Crystal & Space group & Theory & Result \\
\hline
AsTeF & P6$_{3}$mc & AM05 & calculated band gap 1.16 eV \\
ScIn$_{2}$YN$_{4}$ & Pm & PET-OMAD-S (machine-learned potential) & formation energy -0.85 eV per atom \\